Simulation summary

r²SCAN, with the LDA for the positron predicts that CeLiCs2F6 (Fm-3m) has a perfect-crystal positron annihilation lifetime of 182 ps.

r²SCAN, with the LDA for the positron predicts that Ni8O7 (Pmmm) has a perfect-crystal positron annihilation lifetime of 109 ps.